{"compound": "gaseous trimethoxo(pentamethylcyclopentadienyl)titanium (Ti(C5Me5)(OMe)3)", "system": "Ti atom (bonded to 3 O and 5 C), isolated molecule", "method": "r2SCAN+rVV10", "shortest Ti–O bond length [angstrom]": 1.81, "maximum Ti–O bond length [angstrom]": 1.85, "shortest Ti–C bond length [angstrom]": 2.36, "maximum Ti–C bond length [angstrom]": 2.41}
{"compound": "O-terminated TiN(111) (1 ML of O on the sites of the next N layer, with H on one third of the O atoms)", "system": "surface Ti atom (bonded to 3 O and 3 N; 1.1 Å below the surface's top heavy atom; one of 12 alike)", "method": "r2SCAN+rVV10", "remark": "an idealized termination", "shortest Ti–O bond length [angstrom]": 1.97, "maximum Ti–O bond length [angstrom]": 2.13, "shortest Ti–N bond length [angstrom]": 2.03, "maximum Ti–N bond length [angstrom]": 2.12}
{"compound": "clean anatase TiO2(101)", "system": "surface Ti atom (bonded to 5 O, and to O of the adsorbate; 0.7 Å below the adsorbate-free surface's top heavy atom) beside the adsorbed product of the step MoO2Cl2 → MoO2Cl* + Cl*, coverage 0.86 per nm²", "method": "r2SCAN+rVV10", "remark": "the product may have lower forms", "shortest Ti–O bond length [angstrom]": 1.81, "maximum Ti–O bond length [angstrom]": 2.08, "bond length between surface Ti and adsorbate O [angstrom]": 2.13}